Simulation summary

Q: What does DFT (PBEsol) give for TaPbSe2 [P-6m2] (-2% uniaxial strain along [11-20]) (remark: doubtful)?
A: The energy relative to the unstrained cell is 3.448 meV/atom.

Task: estimate the r²SCAN+rVV10 result for Li2PdO2 [Immm] (-1.5% strain applied along the [010] axis).
Answer: energy relative to the unstrained cell 1.183 meV/atom and uniaxial stress, positive in tension -2.086 GPa

Task: estimate the rev-vdW-DF2 result for ordered W0.5Mo0.5Se0.25Te1.75 [Pm] (-1.5% strain applied along the [010] axis).
Answer: energy relative to the unstrained cell 2.380 meV/atom and uniaxial stress, positive in tension -2.037 GPa

Q: What does MACE-MPA-0 (machine-learned potential) give for Mn3FeP4 [Pm] (+1.5% biaxial strain in the (010) plane, other dimensions held)?
A: The energy relative to the unstrained cell is 8.289 meV/atom and the mean in-plane stress, positive in tension is 7.408 GPa.

Task: estimate the DFT (PBEsol) result for Sc2InN3 [C2/m] ([001] axis strained by +1.5%, remaining dimensions unchanged).
Answer: energy relative to the unstrained cell 2.815 meV/atom and uniaxial stress, positive in tension 5.397 GPa

Task: estimate the CHGNet 0.3.0+D3(BJ) (machine-learned potential) result for ordered Mo0.75W0.25S2 [Pmm2] (+1.6% equibiaxial strain in (010), other strain components zero).
Answer: energy relative to the unstrained cell 7.343 meV/atom and mean in-plane stress, positive in tension 3.797 GPa

Q: What does SevenNet-l3i5 (machine-learned potential) give for ordered Cd0.5Zn0.5Se [R3m] (+3% (0001) biaxial strain)?
A: The energy relative to the unstrained cell is 12.32 meV/atom and the mean in-plane stress, positive in tension is 2.410 GPa.

Task: estimate the PET-OMAD-S (machine-learned potential) result for ordered Al0.625In0.375P0.25As0.25Sb0.5 [Cm] (+0.8% (010) biaxial strain).
Answer: energy relative to the unstrained cell 1.087 meV/atom and mean in-plane stress, positive in tension 0.831 GPa

Q: What does DFT (PBEsol) give for 2H-zinc sulphide (+2.25% strain applied along the [0001] axis)?
A: The energy relative to the unstrained cell is 3.597 meV/atom and the uniaxial stress, positive in tension is 2.845 GPa.

Task: estimate the SevenNet-0+D3(BJ) (machine-learned potential) result for Ga3As2Sb [P3m1] (shear strain of +4.5% between the [11-20] and [1-100] directions).
Answer: energy relative to the unstrained cell 3.407 meV/atom and shear stress 0.980 GPa

Q: What does Tersoff (force field) give for silica [Cc] (-4.5% strain applied along the [100] axis)?
A: The energy relative to the unstrained cell is 8.837 meV/atom and the uniaxial stress, positive in tension is -3.791 GPa.

Task: estimate the DFT (PBEsol) result for InAl2N3 [Cmc21] (+0.75% strain applied along the [001] axis).
Answer: energy relative to the unstrained cell 0.450 meV/atom and uniaxial stress, positive in tension 1.748 GPa